DFT results

compound, space group, case, functional, remark, result
α-Sb2Te3, -, interstitial Ta atom (Ta_{i}), hybrid DFT (HSE06), "an unsure finite-size correction; a lower state may be missing; spin-orbit coupling matters here, and is left out; less sure for a partly filled d or f shell; this method missed its lab check", (+3/-1) thermodynamic transition level above the valence band edge 0.31 eV
the gas-phase dissociative electron attachment e⁻ + Zr(NHMe)(NMe2)3 → Zr(NHMe)(NMe2)2 + NMe2⁻, -, -, r2SCAN-D4//ωB97X-D3(BJ), not checked against measurements, 0 K thermochemical threshold energy 3.07 eV
"Al-doped, O-deficient tetragonal ZrO2 (P42/nmc) with Al on 12.5% of cation sites and compensating vacancies on 3.12% of O sites", -, "polar-phase (111) in-plane lattice, ε∥ = 0%, this phase in its lowest-energy epitaxial orientation, single quasirandom Zr28Al4O62 supercell", r2SCAN+rVV10, "this method missed its lab check; the polar phase is strongly distorted; the tetragonal cell is distorted, and is tetragonal only on average", film energy relative to the polar orthorhombic phase (Pca2_1) film -33.1 meV per formula unit
zincite (OZn), -, "Sn dopant on a Zn site (Sn_{Zn}), total magnetic moment 0 μB for q = +2 and 1 μB for q = +1", DFT (r2SCAN), "one charge would lose its carrier to a band; depends on the cell's size; from an extrapolated curve; such barriers missed their lab check, and real ones can be far lower", electron capture barrier from Marcus theory (initial charge state +2) 0.08 eV; Marcus barrier height for hole trapping at the defect with charge +1 0.77 eV
"Sn/GaN(10-10) (single adatom, bare surface)", -, -, transition-state theory on rev-vdW-DF2 with r2SCAN+rVV10's prefactor, the same calculation in r2SCAN+rVV10 missed its lab check on barriers; assumes that the spin changes freely along the path, site-to-site jump frequency per path along the second-easiest direction at 25 °C 8.5e-13 s⁻¹; site-to-site jump frequency per path along the second-easiest direction at 100 °C 7.2e-08 s⁻¹; site-to-site jump frequency per path along the second-easiest direction at 250 °C 0.030 s⁻¹; site-to-site jump frequency per path along the second-easiest direction at 400 °C 39 s⁻¹
4H-CSi, -, "Ti dopant on a C site (Ti_{C}), 4H, h-site C, charge +1, 1 unpaired electron, Ti relaxed away from the site, interstitial-plus-vacancy-like", DFT-PBEsol, "from a small supercell, whose images affect the defect strongly", Ti–C distance (3rd to 4th nearest C among the neighbors of Ti and of its initial site) 2.42 angstrom; Ti–C bond-stretching force constant (3rd to 4th closest C atoms among the neighbours of Ti and of its original site) 2.0 eV/Å²; Ti–Si distance (4th to 5th nearest Si among the neighbors of Ti and of its initial site) 2.45 angstrom; Ti–Si bond-stretching force constant (4th to 5th closest Si atoms among the neighbours of Ti and of its original site) 7.2 eV/Å²; Ti–Si distance (6th nearest Si among the neighbors of Ti and of its original site) 3.14 angstrom; longitudinal spring constant between titanium and its 6th nearest silicon atom among the neighbors of its relaxed and initial positions -1.3 eV/Å²
(10-14) facet of MnCl2, -, "reaction MnBr* + Cl* → Mn vacancy + MnClBr(g) at a top Mn atom (originally bonded to 5 Cl), 1.58 nm² surface cell", rev-vdW-DF2//r2SCAN+rVV10, not checked against measurements, etch product desorption energy 2.32 eV
one Ca atom on free-standing monolayer 1T-TiS2 with one S vacancy in the upper face, -, -, rev-vdW-DF2 on r2SCAN+rVV10 geometries, the same calculation in r2SCAN+rVV10 missed its lab check, depth of the deepest binding site below the free-atom energy (positive if bound) 4.31 eV; relative energy of the permeation transition state (reference: isolated atom) -1.81 eV; ΔE_min (ref. adatom on pristine sheet) 0.30 eV; ΔETS for passing through the sheet (ref. adatom on pristine sheet) 2.79 eV
a-GaZnO (Ga:Zn = 1:1), -, "Zn atom (bonded to 4 O; 3.78 Å from the defect) at interstitial H (charge -1; as H on metal; nearest metals Zn at 1.7 Å, Zn at 1.8 Å, Ga at 3.0 Å, Ga at 3.1 Å and Ga at 3.1 Å)", HSE06 on r2SCAN geometries, such values missed their lab check; a learned potential made the glass; usually not the lowest form at this charge, ⁶⁷Zn C_Q 34.6 MHz
amorphous phase of In-Ga-Zn-O with 2:1:1 cation stoichiometry, -, "H atom (neighbours In at 1.77 Å (which has 4 O), In at 2.30 Å (4 O); nearest O at 2.49 and 2.51 Å) at an O vacancy with one H 2.6 Å away (charge -1; as H on metal; the missing O was bonded to 2 In and 2 Zn; the metals nearest to the vacant site are Zn at 1.6 Å, In at 1.9 Å, In at 2.1 Å, Zn at 2.5 Å and Zn at 3.5 Å)", DFT (r2SCAN), "such values missed their lab check, which had only other elements; a learned potential made the glass; metals trap two of the electrons, and in HSE06 such forms are almost never as stable as charge +1", ²H NMR quadrupolar coupling parameter C_Q 0.062 MHz; electric field gradient asymmetry parameter 0.06
MgO, #225, "Ga–Li defect pair (Ga_{Mg}–Li_{Mg}), most stable geometry for each charge state", hybrid DFT (HSE06), not checked against measurements, "lowest principal elastic dipole moment at charge 0 (positive sign: defect expands the lattice) -2.7 eV; second-largest principal component of the elastic dipole tensor for charge state 0 (positive if the defect expands the lattice) -1.9 eV; highest principal component of the elastic dipole tensor, P_max (charge state 0, positive for expansion of the host) -1.8 eV"
adsorbate-free Ta (110) facet, -, "surface Ta atom (bonded to 10 Ta, and to 2 C of the adsorbate; level with the adsorbate-free surface's top heavy atom; one of 2 alike) beside intact adsorbed hexafluoroacetylacetone (enol), coverage 0.81 × 10¹⁴ cm⁻²", RPBE ΔSCF on r2SCAN+rVV10 geometries, "its lab check passed, but had no case like this", "Ta 4f7/2 binding energy (referenced to the Fermi level, calibrated to one measured line) 21.94 eV; Ta 4f7/2 binding energy shift relative to the substrate peak 0.37 eV"